DFT results

CrAgTe₂ (R-3m, #166), (11-20) surface plane, 7.9 Å film by DFT-HSE06 (remark: doubtful: it includes the strain energy of another functional's geometry) -> γ_surf 0.44 J/m²
FeCrCu₄Si₂Se₈ (Amm2, #38) by DFT-r2SCAN -> net magnetic moment μ 0.50 μB/atom
AgCaF₄ (I4/mcm, #140), Cl_{F} center, 1 in 16 by SevenNet-l3i5 (machine-learned potential) -> energy of substitution 2.23 eV
GaTiHfC (P-3m1, #164), Ge_{C} center (next to 6 Ti), 1 in 8 by DFT-PBEsol -> energy of substitution 2.78 eV
Cu₂GdGe₂ (I4/mmm, #139), (100) surface plane, 4.0 Å film by DFT-HSE06 -> calculated band gap 0.00 eV
IrSiTe (P2₁/c, #14), (010) surface plane, 12.5 Å film by HSEsol -> electron affinity χ 4.71 eV
MgCd3Zn2O6 (R3), Ag substituting for Cd, 1 in 12 by DFT (LDA) -> total spin moment ms of the cell 1 Bohr magnetons, largest local magnetic moment (spin contribution) 0.316 Bohr magnetons
Ga₃ZnY (I4mm, #107), (100) surface plane, 10.4 Å film by PET-OMAD-S (machine-learned potential) -> γ_surf 0.77 J/m²